Calculations on AsBIn$_3$P$_3$ (space group P3m1) with GFN1-xTB (tight binding) (remark: without LO-TO splitting) yield an ω$_{max}$(Γ) of 615 cm^-1.
Calculations on CsTlRuH6 (space group F-43m) with PBEsol yield a heat of formation of 0.23 eV atom⁻¹.
With MACE-MPA-0 (machine-learned potential), we obtain for HfNb$_2$O$_9$Pb$_3$ (space group P$\bar{3}$m1) a bulk modulus B of 157 GPa.
With optB88-vdW, we obtain for TiSi3O8 (space group P2/m) (+1.5% biaxial strain in the (001) plane) a hole eff. mass (directional harmonic avg.) of 1.568 m₀, a strain energy per atom of 5.463 meV atom⁻¹ and a direction-averaged in-plane stress σ$_{ip}$ (positive for tension) of 6.593 GPa.
With HSE06, we obtain for Al$_2$CoMn (space group P4/mmm) a calculated bandgap of 0.00 eV.
With PBEsol, we obtain for Ca$_2$O$_8$TiY$_3$ (space group Cm) an average volume per atom of 12.9 Å3/atom.
Calculations on CCoFe (space group P2/m) (spins up-down-up-down) with r2SCAN yield a total magnetic moment per atom of 0.00 μB/atom.
Calculations on MoRh$_8$Ta (space group Cmmm) (-2% biaxial strain in the (001) plane) with r2SCAN yield a D(E) averaged from about 0.2 eV below to about 0.2 eV above E$_F$ of 1.016 states/eV per atom, a strain energy per atom of 14.52 meV atom⁻¹ and a direction-averaged in-plane stress σ$_{ip}$ (positive for tension) of -8.369 GPa.
Calculations on SrNi2P2 (space group I4/mmm) (-1.2% biaxial strain in the (110) plane) with PBEsol+DMFT yield a long-time d-shell moment in the paramagnet (maximum over sites) of 0.057 μB, an instantaneous d-shell moment (maximum over sites) of 0.998 μB and a quasiparticle mass enhancement factor m*/m$_b$ of 1.186.
With PBEsol, we obtain for CrWPt6 (space group P-6m2) (remark: doubtful: two programs disagree under PBEsol) a total magnetic moment per atom of 0.34 μB/atom.
With r2SCAN, we obtain for Co$_2$Hf$_3$Ta$_2$ (space group C2/m) (at 8 GPa) a distance from Hf to its farthest first-shell neighbor of 3.252 Å and a dilatation ΔV/V of -4.449 %.
Calculations on Mn2FeCo4Ni5 (space group Pmm2) with MEAM (force field) yield a polycrystalline shear modulus in the Voigt-Reuss-Hill approximation of 77.68 GPa, a VRH-averaged elastic modulus E of 204.8 GPa, a Poisson's ratio (Voigt–Reuss–Hill average) of 0.319, an aggregate compressional wave velocity V$_P$ of 5.844 km/s, an isotropic aggregate V$_S$ of 3.016 km/s and a θ$_D$ from elastic constants of 448.5 K.
Calculations on CoPd$_2$ (space group I4/mmm) with HSE06 yield a D(E) averaged from about 0.2 eV below to about 0.2 eV above E$_F$ of 0.269 states/eV per atom, a spin polarization around the Fermi energy of -25.59 % and a maximum site-projected spin moment of 2.415 μB.
With r2SCAN, we obtain for CdSbO2Cl (space group C2/m) a heat of formation of -1.29 eV atom⁻¹.
With PET-OMat-S (machine-learned potential), we obtain for SnMg2F6 (space group P-62m) (-1% uniaxial strain along [0001]) an average volume per atom of 14.1 Å3/atom.
With SCAN, we obtain for Li2SrGeSe4 (space group I-42m) (at 0.5 GPa) a calculated bandgap of 1.62 eV.